Calculated properties

[PET-MAD-S 1.6 (machine-learned potential)] tetragonal VRhCoZn [I-4m2], at p = 20 GPa (remark: without LO-TO splitting): highest-frequency Γ mode without LO–TO splitting = 291 1/cm
[r²SCAN+D4] tetragonal ordered CsBaAs0.5Sb0.5 [P4mm], at p = 1 GPa (remark: without LO-TO splitting): highest-frequency Γ mode without LO–TO splitting = 127 1/cm